Calculated properties

When La<sub>2</sub>PbHfO<sub>6</sub> [R-3, rhombohedral] is calculated with DFT (r2SCAN), the hole mass (harmonic mean over directions) is 0.969 m_e.
We ran rSCAN on InGaSTe [Pmn21] (+3% uniaxial strain along [100]) and found that its hole mass (harmonic mean over directions) is 0.392 m_e.
We ran rev-vdW-DF2 on GaN<sub>5</sub>O<sub>14</sub> [I-4, tetragonal] (+3% (001) biaxial strain) (remark: doubtful) and found that its hole mass (harmonic mean over directions) is 8.861 m_e.
When Sn<sub>3</sub>ZrS<sub>4</sub>Se<sub>4</sub> [P-3m1, trigonal] (lattice parameters set to Sn<sub>3</sub>GeS<sub>4</sub>Se<sub>4</sub> values) is calculated with DFT (LDA), the hole mass (harmonic mean over directions) is 0.494 m_e.
We ran AM05 on CO<sub>2</sub> (carbon dioxide) [P6<sub>2</sub>22, hexagonal] (remark: doubtful) and found that its hole mass (harmonic mean over directions) is 1.781 m_e.
When Sr<sub>2</sub>ZrPbO<sub>6</sub> [C2/m, monoclinic] is calculated with DFT (LDA), the hole mass (harmonic mean over directions) is 2.224 m_e.
When Mg<sub>3</sub>ZnO<sub>4</sub> [C2/m, monoclinic] is calculated with DFT-PBEsol, the hole mass (harmonic mean over directions) is 1.191 m_e.
We ran DFT (r2SCAN) on Mg<sub>3</sub>Zn<sub>2</sub>O<sub>5</sub> [R-3m, rhombohedral] and found that its hole mass (harmonic mean over directions) is 1.143 m_e.
We ran DFT (LDA) on LaAlGa<sub>2</sub>O<sub>6</sub> [R3, rhombohedral] and found that its hole mass (harmonic mean over directions) is 2.027 m_e.
We ran LAK on BaPbF<sub>4</sub> [P4/nmm, tetragonal] (remark: doubtful) and found that its hole mass (harmonic mean over directions) is 5.319 m_e.
We ran DFT-PBE on cubic LaAlO3 [Pm-3m] (+0.5% biaxial strain in the (001) plane) (remark: doubtful) and found that its hole mass (harmonic mean over directions) is 0.909 m_e.
We ran DFT-PBEsol on YSc3InN5 [Imm2] and found that its hole mass (harmonic mean over directions) is 0.450 m_e.
When beta-Ge3N4 [P63/m] (+1% biaxial strain in the (0001) plane, other dimensions held) is calculated with DFT-PBEsol (remark: doubtful), the hole mass (harmonic mean over directions) is 4.316 m_e.
We ran rVV10 on Ca<sub>2</sub>SnGeF<sub>8</sub> [P4mm, tetragonal] (remark: doubtful) and found that its hole mass (harmonic mean over directions) is 6.985 m_e.
We ran GLLB-SC on TiGeSi<sub>2</sub>N<sub>4</sub>O<sub>2</sub> [P1, triclinic] ([010] axis strained uniaxially by +2%) and found that its hole mass (harmonic mean over directions) is 2.920 m_e.
We ran DFT-PBEsol on Cs<sub>4</sub>TiSe<sub>4</sub> [P-43m, cubic] (remark: doubtful) and found that its hole mass (harmonic mean over directions) is 2.128 m_e.
When Sc<sub>3</sub>AlN<sub>4</sub> [P-43m, cubic] ([110] axis strained uniaxially by +1.5%) is calculated with DFT-PBEsol, the hole mass (harmonic mean over directions) is 2.014 m_e, the energy relative to the unstrained cell is 1.156 meV/atom and the uniaxial stress, positive in tension is 1.894 GPa.
When BeCd<sub>4</sub>Zn<sub>3</sub>Te<sub>8</sub> [Pm, monoclinic] (+1% (100) biaxial strain) is calculated with PBE+D3(BJ), the hole mass (harmonic mean over directions) is 0.274 m_e.
When Cs<sub>2</sub>TeCl<sub>3</sub>I<sub>3</sub> [R3m, rhombohedral] is calculated with revPBE, the hole mass (harmonic mean over directions) is 1.591 m_e.
We ran DFT (LDA) on Sn<sub>4</sub>S<sub>5</sub>Se<sub>3</sub> [P3m1, trigonal] and found that its hole mass (harmonic mean over directions) is 0.574 m_e.
When TaNbO5 [I4mm] (at 8 GPa) is calculated with DFT-PBE (remark: doubtful), the hole mass (harmonic mean over directions) is 1.493 m_e.
We ran rev-vdW-DF2 on GeBi3SbTe7 [P3m1] (+1.2% uniaxial strain along [11-20]) (remark: doubtful: the gap is so narrow that the bands may be inverted) and found that its hole mass (harmonic mean over directions) is 0.070 m_e.
When titanium(IV) oxide(B) is calculated with DFT (LDA), the hole mass (harmonic mean over directions) is 3.711 m_e. In the lab, TiO2 (anatase, I41/amd) shows a hole mass of 0.8 m_e.
We ran DFT-PBE on Cd<sub>2</sub>Zn<sub>6</sub>SeS<sub>5</sub>Te<sub>2</sub> [Cmm2, orthorhombic] (-1% (001) biaxial strain) (remark: doubtful) and found that its hole mass (harmonic mean over directions) is 0.259 m_e.